Calculations on a Ga atom (neighbours O at 1.85, 1.87 and 1.92 Å; nearest metal Zn at 3.12 Å; 1.91 Å from the defect) with the most spin in its sphere at an O vacancy holding one H (charge 0; as H on metal; the missing O was bonded to 2 Ga and 1 Zn; nearest metals Zn at 1.8 Å, Ga at 1.9 Å, Ga at 1.9 Å, Zn at 3.2 Å and In at 3.3 Å) in InGaZnO<sub>4</sub> (amorphous) with r2SCAN (remark: a learned potential made the glass; it may ionize in a larger cell; this form is never the stable one in HSE06) yield a s contribution to the local spin moment in the PAW sphere of 0.162 electrons, a p-electron spin moment of the atom within its PAW sphere of 0.122 electrons and a d-projected spin population within the atomic PAW sphere of 0.001 electrons.

With LAK on r2SCAN geometries, we obtain for a Ga atom (neighbours O at 1.79, 1.85, 1.85 and 2.13 Å; nearest metal Ga at 2.82 Å; 2.05 Å from the defect) at an O vacancy (charge +1; the missing O was bonded to 2 Ga and 2 Zn; nearest metals Ga at 2.0 Å, Ga at 2.1 Å, Zn at 2.5 Å, Zn at 2.7 Å and Ga at 3.1 Å) in amorphous Ga-Zn-O with Ga:Zn = 5:1 (remark: a learned potential made the glass; this form is never the stable one in HSE06) a s contribution to the local spin moment in the PAW sphere of 0.005 electrons, a p-electron spin moment of the atom within its PAW sphere of 0.002 electrons and a d-projected spin population within the atomic PAW sphere of 0.000 electrons.

With LAK on r2SCAN geometries, we obtain for a Zn atom (neighbours O at 1.97, 2.00 and 2.11 Å; nearest metal Zn at 2.48 Å; 1.69 Å from the defect) at an O vacancy (charge +1; the missing O was bonded to 1 In and 3 Zn; nearest metals Zn at 1.7 Å, Zn at 2.3 Å, Zn at 2.4 Å, In at 2.6 Å and Zn at 3.3 Å) in amorphous In-Zn oxide (In:Zn = 1:5) (remark: a learned potential made the glass; this form is never the stable one in HSE06) a s contribution to the local spin moment in the PAW sphere of 0.060 electrons, a p-electron spin moment of the atom within its PAW sphere of 0.045 electrons and a d-projected spin population within the atomic PAW sphere of 0.017 electrons.

Calculations on a Ga atom (neighbours O at 1.91, 1.91, 1.95, 1.98 and 2.04 Å; H at 1.91 Å; nearest metal Ga at 2.79 Å; 1.91 Å from the defect) at interstitial H (charge 0; as H on metal; nearest metals Zn at 1.7 Å, Ga at 1.9 Å, Ga at 2.6 Å, Zn at 2.8 Å and Ga at 3.4 Å) in amorphous Ga-Zn oxide (Ga:Zn = 2:1) with HSE06 on r2SCAN geometries (remark: a learned potential made the glass; the structure isn't a minimum in HSE06; this form is never the stable one in HSE06) yield a s contribution to the local spin moment in the PAW sphere of -0.008 electrons, a p-electron spin moment of the atom within its PAW sphere of 0.001 electrons and a d-projected spin population within the atomic PAW sphere of 0.019 electrons.

Calculations on an O atom (neighbours Zn at 1.84 Å (which has 3 O), Zn at 2.00 Å (4 O), Zn at 2.04 Å (4 O), Zn at 2.06 Å (4 O); 2.66 Å from the defect) at an O vacancy holding two H (charge +1; as two H on metals; the missing O was bonded to 4 Zn; nearest metals Zn at 1.7 Å, Zn at 2.0 Å, Zn at 2.5 Å, Zn at 3.2 Å and Zn at 3.5 Å) in amorphous In-Zn-O with In:Zn = 1:3 with LAK on r2SCAN geometries (remark: a learned potential made the glass; the structure isn't a minimum in HSE06; this form is never the stable one in HSE06) yield a s contribution to the local spin moment in the PAW sphere of 0.002 electrons and a p-electron spin moment of the atom within its PAW sphere of 0.066 electrons.

With LAK on r2SCAN geometries, we obtain for an H atom (neighbours Ga at 1.68 Å (which has 4 O), Ga at 1.70 Å (4 O); nearest O at 2.47 and 2.52 Å) at an O vacancy holding one H (charge 0; as H on metal; the missing O was bonded to 1 In and 2 Ga; nearest metals Ga at 1.6 Å, Ga at 1.7 Å, In at 2.9 Å, Ga at 3.1 Å and Ga at 3.2 Å) in amorphous In-Ga-O with In:Ga = 1:2 (remark: a learned potential made the glass; this form is never the stable one in HSE06) a s contribution to the local spin moment in the PAW sphere of 0.002 electrons.

With r2SCAN, we obtain for an In atom (neighbours O at 2.05, 2.10, 2.12, 2.18 and 2.27 Å; nearest metal Ga at 3.00 Å; 4.24 Å from the defect) at an O vacancy (charge +1; the missing O was bonded to 3 Ga; nearest metals Ga at 1.8 Å, Ga at 2.2 Å, Ga at 2.4 Å, Ga at 3.4 Å and Ga at 3.5 Å) in amorphous In-Ga oxide (In:Ga = 1:5) (remark: a learned potential made the glass; this form is never the stable one in HSE06) a s contribution to the local spin moment in the PAW sphere of -0.001 electrons, a p-electron spin moment of the atom within its PAW sphere of 0.000 electrons and a d-projected spin population within the atomic PAW sphere of 0.000 electrons.

Calculations on an O atom (neighbours Ga at 1.85 Å (which has 4 O), Zn at 1.90 Å (4 O), Zn at 1.93 Å (3 O); 2.53 Å from the defect) with the most spin in its sphere at an O vacancy holding two H (charge +1; as two H on metals; the missing O was bonded to 1 In and 3 Zn; nearest metals Zn at 1.8 Å, Zn at 2.1 Å, In at 2.1 Å, Zn at 2.6 Å and Zn at 3.5 Å) in amorphous In-Ga-Zn oxide (In:Ga:Zn = 1:1:2) with r2SCAN (remark: a learned potential made the glass; this form is never the stable one in HSE06) yield a s contribution to the local spin moment in the PAW sphere of 0.004 electrons and a p-electron spin moment of the atom within its PAW sphere of 0.107 electrons.